DFT results

1. the reaction CH2CH* → CH2* + CH* on Mo(110): harmonic transition-state theory on r2SCAN+rVV10//rev-vdW-DF2 (remark: the same calculation in rev-vdW-DF2 missed its lab check on barriers; the barrier may be far too high, as the path may not begin at the reactant's lowest pose; only an estimate, as no saddle converged) log10(k_f/s⁻¹) at 200 °C 4.4, log10(k_f/s⁻¹) at 300 °C 6.0, log10(k_f/s⁻¹) at 400 °C 7.1, log10 of the reverse rate constant in s⁻¹ at 300 °C, per site at unit coverages -0.3
2. amorphous SiO2 with 4.1 OH per 100 Å² of surface, (cyclopentadienyl)tris(dimethylamido)hafnium adsorbed on a full inhibitor layer of trimethoxy(propyl)silane (bound by Si(nPr)(OMe)3 + H* → SiC5H13O2* + CH4O; 2.8 per nm²), less one molecule per cell,, cell footprint 1.45 nm²: transition-state theory on optB88-vdW//r2SCAN+rVV10 (remark: not checked against measurements; one patch of a glass that a learned potential made; the adsorbed precursor has a lower state, perhaps behind a barrier; the slab has a lower form; with estimated vibrations) Arrhenius desorption activation energy of the intact molecule at 250 °C 1.17 eV, log10 of the rate constant for non-dissociative desorption in s⁻¹ at 150 °C 5.2, log10 of the rate constant for non-dissociative desorption in s⁻¹ at 250 °C 7.9, log10 of the rate constant for non-dissociative desorption in s⁻¹ at 350 °C 9.6
3. neutral K atom interacting with a neutral In atom in vacuum, most stable electronic state found within the spin-unrestricted approach: scalar-relativistic Hartree-Fock (remark: unlike r2SCAN's) net number of unpaired spins at a separation of 0.3 Å 2, net number of unpaired spins at a separation of 0.45 Å 4
4. bare (111)-oriented copper surface, ordered monolayer of the sulfonic acid C4H10O3S (R-SO3H → RSO3* + ½ H2, R = butyl), Γ = 5.21 molecules nm⁻², 2/cell: optB88-vdW on rev-vdW-DF2 geometries (remark: not checked against measurements; noisy by about 0.05 eV) work function Φ of the uncoated substrate 5.08 eV
5. initially bare amorphous Al2O3, after adsorbing 14.4 HCl per nm², reaction HCl(g) → HCl(surface, split or whole), 1.11 nm² cell: RPA@PBEsol//r2SCAN+rVV10 (remark: not checked against measurements; a rebuilt layer, which a real surface needn't reach; one patch of a glass that a learned potential made) coverage-averaged reaction energy, 0 → this coverage -0.67 eV
6. Mo(NH)(PF3) adsorbed on Mo/N-terminated β-Mo2N(001): r2SCAN+rVV10//rev-vdW-DF2 (remark: the same calculation in rev-vdW-DF2 missed its lab check; some starts fell apart, so it may be short-lived) formation energy relative to Mo(s), HF(g), PH3(g), NH3(g) and H2(g) -2.72 eV
7. β-Si3N4 (P63/m), C on Si's site next to C on Si's site, charge +1, spin 1/2, about Cs symmetry, nucleus: N with 3 Si at 1.73 to 1.74 Å, 2.79 Å from the atom with the most spin, mean of 2 alike: HSE06 principal component of A(¹⁴N) with the smallest absolute value 1.63 MHz, ¹⁴N A-tensor eigenvalue of intermediate magnitude 1.65 MHz, A(¹⁴N) principal value (largest in magnitude) 9.84 MHz, core-polarization contribution to the ¹⁴N isotropic hyperfine coupling constant -2.51 MHz
8. V_O in low-density a-InGaZnO4 (4.75 g/cm³), 168-atom model no. 2: HSE06 (relaxed in HSE06) + transition-state theory with r2SCAN prefactors (remark: a learned potential made the glass; not checked against measurements; the highest saddle's energy is only estimated) base-10 logarithm of the defect diffusivity in cm²/s at 100 °C, Fermi energy at the conduction band edge, with trapping at charge 0 -30.8, base-10 logarithm of the defect diffusivity in cm²/s at 200 °C, Fermi energy at the conduction band edge, with trapping at charge 0 -24.2, base-10 logarithm of the defect diffusivity in cm²/s at 300 °C, Fermi energy at the conduction band edge, with trapping at charge 0 -19.9, base-10 logarithm of the defect diffusivity in cm²/s at 400 °C, Fermi energy at the conduction band edge, with trapping at charge 0 -16.9
9. O vacancy near the amorphous Al2O3/amorphous InGaZn4O7 interface, site in the amorphous InGaZn4O7 film, 6.7 Å off interface 2, bonds to 1 gallium, 1 indium and 1 zinc: HSE06 (remark: one site in one model; a metastable level; the glass itself may hold the carrier; this method missed its lab check) (+1/0) charge transition level above the VBM of amorphous InGaZn4O7 1.56 eV, trap level (+1/0) below E_C of a-InGaZn4O7 0.91 eV, (+1/0) charge transition level above the VBM of amorphous Al2O3 1.85 eV, trap level (+1/0) below E_C of a-Al2O3 3.59 eV
10. (10-10) surface of fluorinated wurtzite-type ZnO, 11.9 F atoms/nm², reaction Zn* + F* + H(Me2amd)(g) → Zn(Me2amd)* + HF(g) (Me2amd = N,N'-dimethylacetamidinate) at a top Zn atom (originally bonded to 4 F and 1 O), simulation cell with a 1.34 nm² cross-section parallel to the surface: RPBE//r2SCAN+rVV10 (remark: not checked against measurements; the surface is metastable, as it has a lower form) ΔE of ligand uptake 0.50 eV
11. gas-phase ion-pair formation e⁻ + SnMe2(vinyl) → SnMe(vinyl)⁺ + CH3⁻ + e⁻: B2GP-PLYP-D3(BJ)//ωB97X-D3(BJ) (remark: not checked against measurements) thermochemical reaction threshold ΔE(0 K) 9.23 eV
12. dissociation of adsorbed CHNH into adsorbed HCN and H on Ru(0001): rev-vdW-DF2 nitrogen-hydrogen distance in the activated complex (bond being broken) 1.44 Å, magnitude of the TS imaginary frequency with the slab atoms held fixed 1239 cm⁻¹, net adsorbate charge at the transition state from Bader analysis -0.62 e, ZPE(TS) − ZPE(reactant state) -0.21 eV